formula	space group	case	lab value	theory	remark	calculated minimum direct energy gap [eV]
rhombohedral SbI3	R-3, rhombohedral	+1% biaxial strain in the (0001) plane, other dimensions held	unstrained SbI3 (R-3): band gap = 2.3 eV	HSE06@PBE	-	2.580
AgBa2Sb	Fm-3m, cubic	-0.5% biaxial strain in the (110) plane	-	HSE06@PBE	-	0.945
CdMgGe2O6	R3	-	-	HSE06@PBE	-	3.954
K2Be2AsSb	P-6m2	-	-	PBE0@PBE	-	1.975
double perovskite WMgBa2O6	Fm-3m, cubic	-	-	PBE0@PBE	-	5.349
PbSiC2	R3m	-2% biaxial strain in the (0001) plane	-	PBE0@PBE	-	1.982
Al3GaInP5	Imm2, orthorhombic	+2.4% biaxial strain in the (010) plane, other dimensions held	-	DFT (PBE)	-	1.385
marcasite-type FeSe2	Pnnm	+2.4% uniaxial strain along [010], other dimensions held	-	hybrid DFT (HSE06)	doubtful	2.056